r2SCAN meta-GGA run on Ca1 In4 Ir1 in Pmma, r2SCAN-relaxed structure, b < c < a finished: product of bulk resistivity and electron mean free path for current along a, with constant mean free path = 39.0 ×10⁻¹⁶ Ω m², resistivity–mean free path product for transport along b, constant-λ approximation = 20.9 ×10⁻¹⁶ Ω m², ρ₀λ product along c (constant mean free path approximation) = 38.1 ×10⁻¹⁶ Ω m², ρ0λ from the directionally averaged conductivity in the constant-mean-free-path approximation = 30.0 ×10⁻¹⁶ Ω m²
r2SCAN meta-GGA run on amorphous In-Zn oxide (In:Zn = 2:1), O atom (bonded to 3 In and 1 Zn; 3.64 Å from the defect) at an O vacancy (charge +2; the missing O was bonded to 3 In; nearest metals In at 2.2 Å, In at 2.2 Å, In at 2.8 Å, In at 3.3 Å and In at 3.6 Å) (remark: such values missed their lab check; a learned potential made the glass; includes a lasting rearrangement of the glass) finished: oxygen-17 quadrupolar coupling C_Q = 4.12 MHz, EFG tensor asymmetry = 0.83
scalar-relativistic LDA run on isolated Al⁰–Ca⁰ atom pair, state: lowest found, energy reference: free atoms (remark: not checked against measurements) finished: interaction potential at an internuclear distance of 0.45 Å = 848.4 eV, interaction potential at an internuclear distance of 0.5 Å = 626.4 eV, interaction potential at an internuclear distance of 0.6 Å = 367.4 eV, interaction potential at an internuclear distance of 0.7 Å = 235.1 eV, interaction potential at an internuclear distance of 0.8 Å = 160.9 eV, interaction potential at an internuclear distance of 0.9 Å = 112.7 eV
ωB97M-V/SMD//B3LYP-D4 run on aqueous cleavage of the Si-Si bond of SiH2(OH)-SiH2BH3⁻ (a cluster model of boron-doped silicon) by OH⁻, associative attack at 1 molar etchant, with 3 more water molecules included explicitly (remark: this method missed its lab check; continuum solvation is poor at so high a charge; B3LYP-D4 and ωB97M-V disagree, so the saddle may be misplaced) finished: gas-phase electronic energy term in the Gibbs free energy barrier ΔG‡ at 25 °C = 244.8 kJ/mol, implicit solvation term in ΔG‡ (25 °C) = -224.7 kJ/mol, zero-point vibrational energy (ZPVE) contribution to the Gibbs energy of activation at 25 °C = 15.5 kJ/mol, ΔH‡_thermal (25 °C, excl. ZPE) = -3.0 kJ/mol, entropy term (-TΔS) of the free energy barrier at 25 °C = 58.9 kJ/mol
PBE0-D3(BJ)/SMD//B3LYP-D4 run on Si–C bond cleavage in the SiC or SiCO cluster model SiF3-CH2SiH3 by OH⁻ in aqueous solution, associative attack at 1 molar etchant, with 3 more water molecules included explicitly (remark: this method missed its lab check) finished: free energy of activation ΔG_act (25 °C, max. rise from reactants or any prior minimum) = 133.3 kJ/mol, log10 of the per-bond transition state theory rate in s⁻¹ at 25 °C in 1 M etchant = -10.6
harmonic transition-state theory on rev-vdW-DF2 run on the reaction CH3C(C)CH2* → CH2C(C)CH2* + H* on Al-terminated Al3Ta(110) (remark: this method missed its lab check on barriers) finished: log10(kf/s⁻¹) at 200 °C = 0.6, log10(kf/s⁻¹) at 300 °C = 2.8, log10(kf/s⁻¹) at 400 °C = 4.4, log10(k_rev/s⁻¹) at 300 °C, per site at unit coverages = 6.1
DFT (PBEsol) run on wurtzite AlN with Mg on 8.33% of the cation sites and Zr on 8.33% of the cation sites, (0001) film at +1% biaxial strain, one quasi-random Al40Mg4Zr4N48 cell (remark: the same calculation in r2SCAN+rVV10 missed its lab check) finished: in-plane optical dielectric constant (perpendicular to c) = 5.00, ε∞ (E ∥ c) = 5.30
ωB97M-V//ωB97X-D3(BJ) run on gaseous Fe(CO)(NO), name: carbonyl(nitrosyl)iron (remark: spin-contaminated) finished: Fe(3d) character of the hole left by vertical ionisation = 70 %, O(2p) character of the hole left by vertical ionisation = 11 %, N(2p) character of the hole left by vertical ionisation = 10 %, C(2p) character of the hole left by vertical ionisation = 8 %, hole-orbital RMS radius (vertical ionisation) = 1.4 Å
r2SCAN meta-GGA run on alpha-Ti, substitutional Ag (remark: the same calculation in PBEsol missed its lab check) finished: defect relaxation volume = -0.7 Å³, strain derivative of the formation energy under tensile biaxial strain in the (001) plane = 28 meV/%, strain derivative of the defect formation energy under uniaxial tension along [100] = 9 meV/%
HSE06 on r2SCAN geometries run on amorphous In-Ga-Zn oxide (In:Ga:Zn = 2:1:1), hydroxyl's O at interstitial H (charge +1) (remark: such values missed their lab check; a learned potential made the glass; some sites aren't minima in HSE06; some sites include a lasting rearrangement of the glass) finished: size of the quadrupole coupling C_Q of ¹⁷O (mean over the 4 sites where it's bonded to 1 In, 1 Ga and 1 Zn) = 4.11 MHz
HSE06 ΔSCF on r2SCAN+rVV10 geometries run on dried non-crystalline SiO2 with strained, surface-exposed Si and free OH at an areal density of 1.4 nm⁻², C atom (in C5HF6O2; bonded to 3 F and C; C-F 1.33 to 1.35 Å, C-C 1.52 Å) of reacted hexafluoroacetylacetone (enol) (split into C5HF6O2 (on Si) and H (on O)), θ = 0.69 nm⁻² (remark: not checked against measurements; one small patch, and a learned potential made the glass; the surface is metastable, as it has a lower form; other products may be lower) finished: C 1s binding energy shift relative to gas-phase Hhfac (C bonded to 3 F and C, at 1.32, 1.34, 1.35 and 1.54 Å from its heavy neighbors) = -0.34 eV
RPBE//rev-vdW-DF2 run on adsorbed cyclo-CH2CH2CH2CHCH on the (111) surface of rhodium (remark: the same calculation in rev-vdW-DF2 missed its lab check) finished: adsorption energy E_ads (negative = bound) = -0.16 eV, formation energy with CH4(g) and H2(g) as reference states = 5.21 eV